DFT results

reaction in which H$_2$O$_2$ in water oxidizes the gallium–arsenic bond of the GaAs model cluster Ga(OH)$_2$(H$_2$O)-AsH$_2$, 1 further explicit water, etchant at 1 mol/L, multistep oxidation; ωB97M-V/SMD//B3LYP-D4 (remark: this method missed its lab check; includes the metal's uptake of water; the metal may hold too few waters); Gibbs energy of the reactant complex relative to the separated reactants (25 °C): 7.7 kJ/mol; Gibbs energy of the intermediate relative to the separated reactants (with the bond whole and no new group other than water on the metal after the oxidant has split, 25 °C): -273.8 kJ/mol; Gibbs energy of the product complex relative to the separated reactants (25 °C): -310.6 kJ/mol
aqueous cleavage of the Si-Si bond of SiH(OH)-SiH2 in the ring SiH(OH)(SiH2)3 (a cluster model of amorphous silicon) by HF2⁻, explicit solvation by 3 further H2O, 1 mol dm⁻³ etchant, by an associative mechanism; ωB97M-V/SMD//B3LYP-D4 (remark: this method missed its lab check); Gibbs energy of the reactant complex relative to the separated reactants (25 °C): 23.9 kJ/mol; Gibbs energy of the first transition state relative to the separated reactants (Si-F forms, 25 °C): 43.3 kJ/mol; Gibbs energy of the first intermediate relative to the separated reactants (adduct, 25 °C): 21.8 kJ/mol; Gibbs energy of the second transition state relative to the separated reactants (Si-Si breaks, 25 °C): 24.3 kJ/mol; Gibbs energy of the second intermediate relative to the separated reactants (with the bond broken and a new group on the center, 25 °C): -5.4 kJ/mol; Gibbs energy of the third transition state relative to the separated reactants (2 H transfers, 25 °C): 5.8 kJ/mol
aqueous cleavage of the Hf-N bond of Hf(NH2)3-NHHf(NH2)3 (a cluster model of a nitrogen-rich nitride of Hf) by HF2⁻, with 3 extra explicit water molecules and 1 M etchant, route where the new group first attaches to the metal; LC-ωPBE-D3(BJ)/SMD//B3LYP-D4 (remark: this method missed its lab check; includes the metal's uptake of water; the metal may hold too few waters; forms with a further bridge, which can be much lower, were left out); Gibbs energy of the reactant complex relative to the separated reactants (25 °C): -340.2 kJ/mol; Gibbs energy of the first intermediate relative to the separated reactants (with the bond whole and a new group other than water on the metal, 25 °C): -410.1 kJ/mol; Gibbs energy of the second transition state relative to the separated reactants (Hf-F forms, 25 °C): -362.8 kJ/mol; Gibbs energy of the second intermediate relative to the separated reactants (with the bond whole and a new group other than water on the metal, 25 °C): -428.4 kJ/mol; Gibbs energy of the third transition state relative to the separated reactants (H transfer, 25 °C): -410.6 kJ/mol; Gibbs energy of the third intermediate relative to the separated reactants (with the bond whole and a new group other than water on the metal, 25 °C): -427.7 kJ/mol
aqueous-phase scission of the hafnium–oxygen bond in Hf(OH)$_3$-OHf(OH)$_3$ (a molecular model for HfO$_2$) by the H$_2$PO$_4$⁻ ion, with 3 extra explicit water molecules and 1 M etchant, route where the new group first attaches to the metal; LC-ωPBE-D3(BJ)/SMD//B3LYP-D4 (remark: this method missed its lab check; includes the metal's uptake of water; the metal may hold too few waters; forms with a further bridge, which can be much lower, were left out); Gibbs energy of the reactant complex relative to the separated reactants (25 °C): -59.5 kJ/mol; Gibbs energy of the first intermediate relative to the separated reactants (with the bond whole and a new group other than water on the metal, 25 °C): -79.0 kJ/mol; Gibbs energy of the second intermediate relative to the separated reactants (with the bond whole and a new group other than water on the metal, 25 °C): -129.7 kJ/mol; Gibbs energy of the third transition state relative to the separated reactants (2 H transfers, 25 °C): -79.8 kJ/mol; Gibbs energy of the third intermediate relative to the separated reactants (with the bond whole and a new group other than water on the metal, 25 °C): -116.0 kJ/mol; Gibbs energy of the fourth transition state relative to the separated reactants (Hf-O breaks, 25 °C): -58.9 kJ/mol